Calculated properties

## Al₄SbAs₃ in P-43m
PBE results
hole effective mass (harmonic mean over directions): 0.192 m0
Hill shear modulus: 36.37 GPa
E_Hill: 91.25 GPa
highest phonon frequency at q = 0 for the cell used in the calculation: 376.1 1/cm
alloy formation enthalpy from the F-43m parent compounds AlAs and AlSb: 26.58 meV/atom